First-principles data

Compound  Case  Theory  Remark  Result
rearranged form of bare β-Si3N4(0001), after replacing 2 N by 3 O at 2.7 places per nm²  1.50 nm² surface cell  HSE06//r2SCAN+rVV10  a rebuilt layer, which a real surface needn't reach  E_VBM − E_vac for the upper half of the slab -7.09 eV; E_LUMO − E_vac for the upper half of the slab -2.42 eV
diamond cubic Si  Co–C complex (Co(i)–C(Si)), charge 0, C2v symmetry, local vibrational mode: the highest of 3 found about its light atoms  RPBE at r2SCAN's lattice  further local modes may be missing  vibrational wavenumber in the harmonic approximation using a cell with 64 sites and a single k point 632 cm⁻¹